DFT results

amorphous Zr-La-O-N (cation ratio Zr:La = 70:30, N/(N+O) = 0.2) by r2SCAN+rVV10 (remark: a learned potential made the glass; this method failed its lab check; its conductivities tend to be low) -> 100 K thermal conductivity by the Allen-Feldman (AF) method 0.441 W m-1 K-1, 150 K thermal conductivity by the Allen-Feldman (AF) method 0.608 W m-1 K-1, 200 K thermal conductivity by the Allen-Feldman (AF) method 0.724 W m-1 K-1, 250 K thermal conductivity by the Allen-Feldman (AF) method 0.804 W m-1 K-1, 400 K thermal conductivity by the Allen-Feldman (AF) method 0.926 W m-1 K-1, 500 K thermal conductivity by the Allen-Feldman (AF) method 0.961 W m-1 K-1
amorphous TaTiBiOx (Ta:Ti:Bi = 50:32:18) by r2SCAN+rVV10 (remark: a learned potential made the glass; this method failed its lab check; its conductivities tend to be low) -> 100 K thermal conductivity by the Allen-Feldman (AF) method 0.352 W m-1 K-1, 150 K thermal conductivity by the Allen-Feldman (AF) method 0.492 W m-1 K-1, 200 K thermal conductivity by the Allen-Feldman (AF) method 0.596 W m-1 K-1, 250 K thermal conductivity by the Allen-Feldman (AF) method 0.673 W m-1 K-1, 400 K thermal conductivity by the Allen-Feldman (AF) method 0.803 W m-1 K-1, 500 K thermal conductivity by the Allen-Feldman (AF) method 0.845 W m-1 K-1
amorphous Si-Ca-O-N (cation ratio Si:Ca = 72:28, N/(N+O) = 0.32) by r2SCAN+rVV10 (remark: a learned potential made the glass; this method failed its lab check; its conductivities tend to be low) -> 100 K thermal conductivity by the Allen-Feldman (AF) method 0.441 W m-1 K-1, 150 K thermal conductivity by the Allen-Feldman (AF) method 0.629 W m-1 K-1, 200 K thermal conductivity by the Allen-Feldman (AF) method 0.759 W m-1 K-1, 250 K thermal conductivity by the Allen-Feldman (AF) method 0.852 W m-1 K-1, 400 K thermal conductivity by the Allen-Feldman (AF) method 1.01 W m-1 K-1, 500 K thermal conductivity by the Allen-Feldman (AF) method 1.07 W m-1 K-1
amorphous aluminum yttrium oxide (Y/(Al+Y) = 0.34) by r2SCAN+rVV10 (remark: a learned potential made the glass; this method failed its lab check; its conductivities tend to be low) -> 100 K thermal conductivity by the Allen-Feldman (AF) method 0.468 W m-1 K-1, 150 K thermal conductivity by the Allen-Feldman (AF) method 0.687 W m-1 K-1, 200 K thermal conductivity by the Allen-Feldman (AF) method 0.850 W m-1 K-1, 250 K thermal conductivity by the Allen-Feldman (AF) method 0.968 W m-1 K-1, 400 K thermal conductivity by the Allen-Feldman (AF) method 1.16 W m-1 K-1, 500 K thermal conductivity by the Allen-Feldman (AF) method 1.23 W m-1 K-1
amorphous AlMgBSiOx (Al:Mg:B:Si = 61:17:14:8) by r2SCAN+rVV10 (remark: a learned potential made the glass; this method failed its lab check; its conductivities tend to be low) -> 100 K thermal conductivity by the Allen-Feldman (AF) method 0.519 W m-1 K-1, 150 K thermal conductivity by the Allen-Feldman (AF) method 0.789 W m-1 K-1, 200 K thermal conductivity by the Allen-Feldman (AF) method 0.988 W m-1 K-1, 250 K thermal conductivity by the Allen-Feldman (AF) method 1.13 W m-1 K-1, 400 K thermal conductivity by the Allen-Feldman (AF) method 1.37 W m-1 K-1, 500 K thermal conductivity by the Allen-Feldman (AF) method 1.44 W m-1 K-1
amorphous Ge–Te–S (36 at.% Ge, 14 at.% Te and 50 at.% S) by r2SCAN+rVV10 (remark: a learned potential made the glass; this method failed its lab check; its conductivities tend to be low) -> 600 K thermal conductivity by the Allen-Feldman (AF) method 0.185 W m-1 K-1
amorphous AlMgLaOx (Al:Mg:La = 70:24:6) by r2SCAN+rVV10 (remark: a learned potential made the glass; this method failed its lab check; its conductivities tend to be low) -> 600 K thermal conductivity by the Allen-Feldman (AF) method 1.63 W m-1 K-1
amorphous Ge–As–Te–Se (24 at.% Ge, 30 at.% As, 26 at.% Te and 20 at.% Se) by r2SCAN+rVV10 (remark: a learned potential made the glass; this method failed its lab check; its conductivities tend to be low) -> 600 K thermal conductivity by the Allen-Feldman (AF) method 0.147 W m-1 K-1